{"formula": "Co2Mg3Tb4", "sg": "P2/m, no. 10", "xc": "r2SCAN meta-GGA", "states at the Fermi level per eV per atom of its element (Tb 5d)": 0.89, "states at the Fermi level per eV per atom of its element (Co 3d)": 0.41}
{"formula": "Sn2Cu4La3Ge2", "sg": "Immm, no. 71", "xc": "r2SCAN meta-GGA", "electrons per atom (filled shells, Ge 4p)": 3.0, "band centre from the Fermi level (filled shells, Ge 4p) [eV]": -2.33}
{"formula": "CaP", "sg": "P-62m, no. 189", "xc": "HSE06 hybrid DFT", "calculated least direct gap [eV]": 1.74, "calculated band gap with spin-orbit coupling [eV]": 0.98}
{"formula": "AuRh2Ba6", "sg": "C2/m, no. 12", "xc": "r2SCAN meta-GGA", "resistivity times mean free path along worst axis [×10⁻¹⁶ Ω m²]": 52.7}
{"formula": "orthorhombic SnPd2", "xc": "HSE06 hybrid DFT", "calculated band gap [eV]": 0.00, "experimental value": "band gap 0 eV (C37, a metal, no gap)"}
{"formula": "CuCa2Ge6", "sg": "Amm2, no. 38", "xc": "r2SCAN meta-GGA", "resistivity times mean free path along worst axis [×10⁻¹⁶ Ω m²]": 122}
{"formula": "V2LaGe2", "sg": "I4/mmm, no. 139", "xc": "r2SCAN meta-GGA", "resistivity times mean free path along worst axis [×10⁻¹⁶ Ω m²]": 88.0}
{"formula": "Ir2GdB2", "sg": "Fddd, no. 70", "xc": "r2SCAN meta-GGA", "reflectance (450 nm) [%]": 41, "reflectance (550 nm) [%]": 38, "reflectance (633 nm) [%]": 38, "reflectance (650 nm) [%]": 38}